First-principles data

With r2SCAN, we obtain for In5AlN3P3 (space group P3m1) ([0001], [1-100] shear strain component = +3.6%) a ⟨d_NN⟩ of 2.219 Å, a minimum first-shell coordination distance d_min of N of 1.880 Å and a longest N bond length in the first coordination shell of 2.276 Å.
Calculations on Ca2LaAlN (space group P4/mmm) (in the unit cell of Ca2LaInN) with r2SCAN yield a ⟨d_NN⟩ of 2.706 Å and an average distance from the Al site to its 12 nearest neighbors of 3.540 Å.
Calculations on YNiB2 (space group Amm2) (+2.25% strain along the [100] axis, no transverse cell relaxation) with r2SCAN yield a ⟨d_NN⟩ of 1.976 Å, a minimum first-shell coordination distance d_min of Y of 2.750 Å and a longest Y bond length in the first coordination shell of 3.165 Å.
With r2SCAN, we obtain for Ga7As5Sb2 (space group I-4m2) (in the unit cell of Al7As5Sb2) a ⟨d_NN⟩ of 2.504 Å and an average distance from the Ga site to its 4 nearest neighbors of 2.522 Å.
Calculations on HfTiPd (space group P4/nmm) (in the unit cell of HfTiCu) with r2SCAN yield a ⟨d_NN⟩ of 2.743 Å and an average distance from the Pd site to its 13 nearest neighbors of 2.903 Å.
With r2SCAN, we obtain for Y3TiO (space group Pm-3m) (in the unit cell of Y3ZrO) a ⟨d_NN⟩ of 2.622 Å and an average distance from the Ti site to its 12 nearest neighbors of 3.425 Å.
Calculations on HfO2 (space group Pca21) (+2.4% shear strain between [100] and [010]) with r2SCAN yield a ⟨d_NN⟩ of 2.059 Å, a minimum first-shell coordination distance d_min of Hf of 2.024 Å and a longest Hf bond length in the first coordination shell of 2.258 Å.
With r2SCAN, we obtain for wurtzite indium nitride (space group P63mc) ([1-100], [11-20] shear strain component = +5.4%) a ⟨d_NN⟩ of 2.160 Å, a minimum first-shell coordination distance d_min of N of 2.160 Å and a longest N bond length in the first coordination shell of 2.173 Å.
Calculations on Ag3HF2 (space group P-3m1) (in the unit cell of Na3HF2) with r2SCAN yield a ⟨d_NN⟩ of 2.275 Å and an average distance from the Ag site to its 6 nearest neighbors of 2.334 Å.
With r2SCAN, we obtain for W2Ti (space group Cmmm) (on the lattice of W2Mo) a ⟨d_NN⟩ of 2.725 Å and an average distance from the Ti site to its 8 nearest neighbors of 2.746 Å.
Calculations on ZnAl2GeN4 (space group Pm) (on the lattice of ZnAl2SnN4) with HSE06 yield a ⟨d_NN⟩ of 1.908 Å and an average distance from the Ge site to its 4 nearest neighbors of 1.919 Å.
Calculations on SrYPtGa (space group Amm2) (in the unit cell of CaYPtGa) with r2SCAN yield a ⟨d_NN⟩ of 2.799 Å and an average distance from the Sr site to its 7 nearest neighbors of 3.141 Å.
With r2SCAN, we obtain for TaZr2MoP4 (space group Pmm2) (in the unit cell of TaNb2MoP4) a ⟨d_NN⟩ of 2.498 Å and an average distance from the Zr site to its 6 nearest neighbors of 2.564 Å.
With r2SCAN, we obtain for Nb2VMn3 (space group P4/mmm) (+3% biaxial strain in the (110) plane, other dimensions held) a ⟨d_NN⟩ of 2.600 Å, a minimum first-shell coordination distance d_min of Mn of 2.557 Å and a longest Mn bond length in the first coordination shell of 3.185 Å.
With r2SCAN, we obtain for BeZnSnPbP4 (space group I-4) (in the unit cell of BeZnSnPbAs4) a ⟨d_NN⟩ of 2.408 Å and an average distance from the P site to its 4 nearest neighbors of 2.518 Å.
With HSE06, we obtain for Be2Hg4TeSe5 (space group Cm) (-4.5% biaxial strain in the (001) plane, other dimensions held) a ⟨d_NN⟩ of 2.317 Å, a minimum first-shell coordination distance d_min of Te of 2.365 Å and a longest Te bond length in the first coordination shell of 2.718 Å.
Calculations on MgTlBiCl6 (space group P312) ((11-20) biaxial strain, ε_∥ = +2.4%, ε_⊥ = 0) with r2SCAN yield a ⟨d_NN⟩ of 2.643 Å, a minimum first-shell coordination distance d_min of Bi of 2.731 Å and a longest Bi bond length in the first coordination shell of 2.748 Å.
With r2SCAN, we obtain for Y2SiTe (space group I41/amd) (in the unit cell of Y2SiSe) a ⟨d_NN⟩ of 2.825 Å and an average distance from the Te site to its 6 nearest neighbors of 2.958 Å.
With PBEsol, we obtain for ScSbF6 (space group C2/m) (in the unit cell of InSbF6) a ⟨d_NN⟩ of 2.037 Å and an average distance from the Sc site to its 6 nearest neighbors of 2.017 Å.
Calculations on Ga6P2As3Sb (space group Pmm2) (in the unit cell of In6P2As3Sb) with r2SCAN yield a ⟨d_NN⟩ of 2.600 Å and an average distance from the Ga site to its 4 nearest neighbors of 2.650 Å.
Calculations on Cu2CdSiSTe2Se (space group Cm) ([100], [010] shear strain component = +3.6%) with HSE06 yield a ⟨d_NN⟩ of 2.373 Å, a minimum first-shell coordination distance d_min of Cd of 2.659 Å and a longest Cd bond length in the first coordination shell of 2.788 Å.
Calculations on TiCuCoAl (space group F-43m) (in the unit cell of TiIrCoAl) with r2SCAN yield a ⟨d_NN⟩ of 2.595 Å and an average distance from the Cu site to its 8 nearest neighbors of 2.595 Å.
Calculations on CrRu2Ga (space group Fm-3m) with r2SCAN (remark: doubtful) yield a ⟨d_NN⟩ of 2.581 Å, a unit-cell edge length a of 5.960 Å and an average distance from the Ru site to its 8 nearest neighbors of 2.581 Å.
With r2SCAN, we obtain for PdTe5 (space group P2/m) ([100], [010] shear strain component = +1.8%) a ⟨d_NN⟩ of 2.786 Å, a minimum first-shell coordination distance d_min of Te of 2.712 Å and a longest Te bond length in the first coordination shell of 3.511 Å.